Computed values

copper diselenide (CuSe₂) (Pnnm)
functional: r2SCAN meta-GGA
mean Bader effective charge Q_B of Cu: 0.53 e
mean Bader effective charge Q_B of Se: -0.27 e

Y6Pt5Cu (Immm)
functional: r2SCAN meta-GGA
Fermi-level density of states g(E_F) in the presence of SOC: 0.59 per eV per atom
cohesive energy with SOC: 5.60 eV atom⁻¹

K4Pr3NpS8 (R-3m)
functional: r2SCAN+rVV10
magnetic moment at the neptunium sites with 4f moments omitted: 3.64 Bohr magnetons

cadmium metavanadate (CdV₂O₆) (C2/m)
functional: r2SCAN meta-GGA
energy offset between the first and second valence bands: 0.05 eV

P₆ScZr₅ (C2/m)
functional: r2SCAN meta-GGA
plasma energy: 5.06 eV
rms Fermi velocity ⟨v_F²⟩^(1/2): 6.63 ×10⁵ m/s
λ × ρ_0: 13.6 ×10⁻¹⁶ Ω m²
min. plasma freq.: 4.53 eV
plasma frequency along the direction where it is highest: 5.33 eV
resistivity × MFP along the best axis: 12.2 ×10⁻¹⁶ Ω m²

Ba₇Fe₅Ge₂O₂₀ (R3̄m)
functional: r2SCAN+U
mean Bader effective charge Q_B of Ba: 1.61 e
mean Bader effective charge Q_B of Fe: 1.91 e
mean Bader effective charge Q_B of Ge: 2.38 e
mean Bader effective charge Q_B of O: -1.28 e

SBr4 (Ama2)
functional: HSE06 hybrid DFT
computed energy gap: 2.64 eV

LaNaSSe (R3m)
functional: r2SCAN+rVV10
EFG tensor eigenvalue V_zz for Na: 0.061 ×10²¹ V/m²
asymmetry parameter η of the Na EFG tensor: 0.00
abs(C_Q) for Na: 0.154 MHz
Na NQR frequency ν_NQR (highest line): 0.077 MHz
EFG tensor eigenvalue V_zz for La: 4.34 ×10²¹ V/m²
asymmetry parameter η of the La EFG tensor: 0.00

Mn₇Pd₉ (I4/mmm)
functional: r2SCAN meta-GGA
per-atom electron population of the occupied Mn(3d) states: 5.4
DOS-weighted average of E − E_F over occupied Mn 3d states: -3.27 eV
per-atom electron population of the occupied Pd(4d) states: 9.4
DOS-weighted average of E − E_F over occupied Pd 4d states: -3.01 eV

Ba3Cu4Al2 (C2/m)
functional: r2SCAN meta-GGA
reflectance at 450 nm: 50 %
reflectance at 550 nm: 60 %
reflectance at 633 nm: 59 %
reflectance at 650 nm: 59 %

HfMoO₆Ta (P3̄1c)
functional: r2SCAN+U
antiferromagnetic transition temperature: 21 K
magnetic transition temperature from mean-field theory (MFT): 28 K
Curie-Weiss temperature θ_CW: -16 K
energy span of the magnon dispersion: 5.3 meV
highest magnon speed: 2.5 km/s
velocity of the slowest spin waves: 1.7 km/s

AuO₆V₂ (Ibam)
functional: HSE06 hybrid DFT
max. abs. magnetic moment per Au atom (within atomic spheres): 0.45 Bohr magnetons